Calculated properties

* CO2 (#166): HSE06+D3 (remark: doubtful: two programs disagree under rVV10) lattice parameter along the a axis 5.410 angstrom, c 5.482 angstrom
* intermetallic PdAgGa2 (#123): r²SCAN (remark: doubtful: the k-mesh, or the interpolation on it, may be too coarse) lattice parameter along the a axis 3.126 angstrom, c 6.428 angstrom
* MgHg3S4 (R3m), +4.5% biaxial strain in the (11-20) plane: LDA calculated electronic band gap 0.00 eV
* Fe2WCSn (#123), ε_biax = +2% in the (001) plane: LDA net magnetization 0.65 μB per atom
* Mn3B4 (Immm), +2% biaxial strain in the (010) plane: rMS-RPBEl density of electronic states g(E) within roughly 0.2 eV on either side of the Fermi level 0.390 states/eV per atom, spin polarisation near the Fermi level -2.63 %, largest single-site spin moment (m_max) 2.209 μB [experimental value: unstrained Mn3B4 (orthorhombic, Immm): ordered moment = 0.44 μB (for Mn, 4.2 K, Mn II site)]
* Cu2GeSe3 (#36), ε_biax = -0.5% in the (010) plane: r²SCAN ΔE vs. the undeformed cell 0.483 meV/atom, average in-plane normal stress (+ tensile, − compressive) -0.620 GPa
* potassium tungsten oxide K4WO5 (#79): PBEsol electron band mass 0.73 m_0
* intermetallic Fe3InSn2 (#191): PBEsol (remark: not the ground state) c13 53.20 GPa, c33 230.1 GPa, c44 59.67 GPa, largest single-site spin moment (m_max) 1.824 μB, orbital moment of the most magnetic element 0.069 μB, isotropic Poisson ratio (VRH) 0.262